Y6CrIn2N3 (space group #12)
functional: GGA-PBEsol
energy of mixing from Y2InN and Y2CrN in the R-3m structure: -7.114 meV/atom
Poisson's ratio (Hill average): 0.282
longitudinal speed of sound in a polycrystal: 4.841 km/s
transverse speed of sound in a polycrystal: 2.665 km/s
elastic Debye temperature: 325.1 K